Calculated properties

binary-encounter-Bethe (BEB) theory on Hartree-Fock orbitals with an ωB97M-V threshold predicts that gaseous Sc(OH)(OiPr)2 (name: hydroxodiisopropoxoscandium) (remark: not checked against measurements) has an electron-impact ionization rate coefficient (Maxwellian electrons, kT = 2 eV) of 3.4e-16 m³/s, an electron-impact ionization rate coefficient (Maxwellian electrons, kT = 3 eV) of 3.3e-15 m³/s, an electron-impact ionization rate coefficient (Maxwellian electrons, kT = 5 eV) of 2.5e-14 m³/s and an electron-impact ionization rate coefficient (Maxwellian electrons, kT = 10 eV) of 1.4e-13 m³/s.
binary-encounter-Bethe (BEB) theory on G0W0 levels//ωB97X-D3(BJ) predicts that gaseous W(CO)4(N2) (name: tetracarbonyl(dinitrogen)tungsten) (remark: not checked against measurements) has an electron-impact ionization rate coefficient (Maxwellian electrons, kT = 2 eV) of 1.1e-15 m³/s, an electron-impact ionization rate coefficient (Maxwellian electrons, kT = 3 eV) of 6.3e-15 m³/s, an electron-impact ionization rate coefficient (Maxwellian electrons, kT = 5 eV) of 3.2e-14 m³/s and an electron-impact ionization rate coefficient (Maxwellian electrons, kT = 10 eV) of 1.5e-13 m³/s.
binary-encounter-Bethe (BEB) theory on Hartree-Fock orbitals with an ωB97M-V threshold gives gaseous EtCp (name: ethylcyclopentadienyl radical) (remark: not checked against measurements; its ionization threshold is unsure) an electron-impact ionization rate coefficient (Maxwellian electrons, kT = 2 eV) of 6.9e-16 m³/s.
binary-encounter-Bethe (BEB) theory on G0W0 levels//ωB97X-D3(BJ) predicts that gaseous Ni(EtCp) (name: (ethylcyclopentadienyl)nickel) (remark: not checked against measurements) has an electron-impact ionization rate coefficient (Maxwellian electrons, kT = 2 eV) of 1.2e-15 m³/s, an electron-impact ionization rate coefficient (Maxwellian electrons, kT = 3 eV) of 7e-15 m³/s, an electron-impact ionization rate coefficient (Maxwellian electrons, kT = 5 eV) of 3.6e-14 m³/s and an electron-impact ionization rate coefficient (Maxwellian electrons, kT = 10 eV) of 1.6e-13 m³/s.